According to r2SCAN, a V_B⁰ center in Ru₂AlB₂ in Cmmm has a change of the net moment by a vacancy of 0.00 μB.
At the r2SCAN level, a V_Tb⁰ center in TbY₂Au₂As₄ in C2/m (remark: 4f moments left out) shows a change of the net moment by a vacancy of 0.00 μB.